Simulation summary

When ZrTiCo<sub>4</sub> in F-43m is calculated with r2SCAN, the real part of the dielectric function at 633 nm is -3.3 and the dielectric loss factor ε″ at 633 nm wavelength is 26.

We ran r2SCAN on Ca<sub>3</sub>MgZn in Cmcm and found that its real part of the dielectric function at 633 nm is -9.1 and its dielectric loss factor ε″ at 633 nm wavelength is 4.9.

When Rb<sub>2</sub>AgPbF<sub>6</sub> in Fm-3m is calculated with r2SCAN, the real part of the dielectric function at 633 nm is 0.14 and the dielectric loss factor ε″ at 633 nm wavelength is 0.14.

We ran r2SCAN on TiNb<sub>6</sub>V in Cmmm and found that its real part of the dielectric function at 633 nm is -4.6 and its dielectric loss factor ε″ at 633 nm wavelength is 19.

We ran r2SCAN on Mg<sub>2</sub>Ir<sub>3</sub>Ga<sub>2</sub> in R-3m and found that its real part of the dielectric function at 633 nm is -9.5 and its dielectric loss factor ε″ at 633 nm wavelength is 19.

When NiPd<sub>3</sub> in Pmm2 is calculated with r2SCAN, the real part of the dielectric function at 633 nm is -12 and the dielectric loss factor ε″ at 633 nm wavelength is 20.

We ran r2SCAN on V<sub>5</sub>Ru<sub>3</sub> in Cmmm and found that its real part of the dielectric function at 633 nm is 5.2 and its dielectric loss factor ε″ at 633 nm wavelength is 34.

We ran r2SCAN on SrPt<sub>2</sub>InSn in P4/nmm and found that its real part of the dielectric function at 633 nm is -6.1 and its dielectric loss factor ε″ at 633 nm wavelength is 9.6.

We ran r2SCAN on Pd<sub>3</sub>Cu<sub>3</sub>Zn<sub>2</sub> in Pmmm and found that its real part of the dielectric function at 633 nm is -8.7 and its dielectric loss factor ε″ at 633 nm wavelength is 17.

When Zr<sub>2</sub>TaCu<sub>6</sub> in P6/mmm is calculated with r2SCAN, the real part of the dielectric function at 633 nm is -1.2 and the dielectric loss factor ε″ at 633 nm wavelength is 40.

We ran r2SCAN on La<sub>5</sub>Ir<sub>2</sub>Ge in I4/mcm and found that its real part of the dielectric function at 633 nm is 0.78 and its dielectric loss factor ε″ at 633 nm wavelength is 20.

When Ca<sub>2</sub>Ag<sub>5</sub>Al<sub>5</sub> in Amm2 is calculated with r2SCAN, the real part of the dielectric function at 633 nm is -2.9 and the dielectric loss factor ε″ at 633 nm wavelength is 26.

When Sc<sub>6</sub>Ni<sub>2</sub>Sn in Immm is calculated with r2SCAN, the real part of the dielectric function at 633 nm is 0.06 and the dielectric loss factor ε″ at 633 nm wavelength is 19.

When Mg<sub>9</sub>In<sub>2</sub>Bi in P4/mmm is calculated with r2SCAN, the real part of the dielectric function at 633 nm is -25 and the dielectric loss factor ε″ at 633 nm wavelength is 26.

When SrIrGa in C2/m is calculated with r2SCAN, the real part of the dielectric function at 633 nm is 4.9 and the dielectric loss factor ε″ at 633 nm wavelength is 14.

When PrMg2Cu9 in P63/mmc is calculated with r2SCAN, the real part of the dielectric function at 633 nm is -14 and the dielectric loss factor ε″ at 633 nm wavelength is 9.2.